{"formula": "[ScF₃(H₂O)₃](aq)", "case": "octahedral structure, 2S + 1 = 1", "xc": "ωB97M-V/SMD//B3LYP-D4 with no outer waters", "IAO partial charge of Sc [e]": 1.46, "IAO charge per coordinated F (avg.) [e]": -0.64, "average IAO charge per water ligand [e]": 0.15, "IAO partial charge of the most positively charged hydrogen atom [e]": 0.436}
{"formula": "[Sc(HO₂)(H₂O)₅]2+ (solvent: water)", "case": "distorted pentagonal bipyramidal, singlet, ligand bound by 1 O and 1 OH, protonated at coordinated O; ligand, in any protonation state: peroxide", "xc": "ωB97M-V/SMD//B3LYP-D4 with no outer waters", "IAO partial charge of Sc [e]": 1.46, "IAO charge on the HO₂ ligand [e]": -0.45, "average IAO charge per water ligand [e]": 0.20, "IAO partial charge of the most positively charged hydrogen atom [e]": 0.447}
{"formula": "[Sc(NO₃)(H₂O)₅]2+ (solvent: water)", "case": "pentagonal bipyramidal, singlet, ligand bound by 2 O; ligand, in any protonation state: nitrate", "xc": "ωB97M-V/SMD//B3LYP-D4 with no outer waters", "IAO partial charge of Sc [e]": 1.51, "IAO charge on the NO₃ ligand [e]": -0.60, "average IAO charge per water ligand [e]": 0.22, "IAO partial charge of the most positively charged hydrogen atom [e]": 0.452}
{"formula": "[ScCl(OH)(H₂O)₄]⁺ dissolved in water", "case": "octahedral structure, 2S + 1 = 1", "xc": "ωB97M-V/SMD//B3LYP-D4 with no outer waters", "IAO partial charge of Sc [e]": 1.29, "intrinsic atomic orbital (IAO) partial charge of the Cl ligand [e]": -0.55, "average IAO charge per water ligand [e]": 0.18, "intrinsic atomic orbital (IAO) charge of the hydroxo ligand [e]": -0.47, "IAO partial charge of the most positively charged hydrogen atom [e]": 0.444}
{"formula": "[ScF₅(H₂O)]2- (solvent: water)", "case": "octahedral structure, 2S + 1 = 1", "xc": "ωB97M-V/SMD//B3LYP-D4 with no outer waters", "IAO partial charge of Sc [e]": 1.40, "IAO charge per coordinated F (avg.) [e]": -0.70, "IAO-derived charge of the aquo ligand [e]": 0.12, "IAO partial charge of the most positively charged hydrogen atom [e]": 0.426}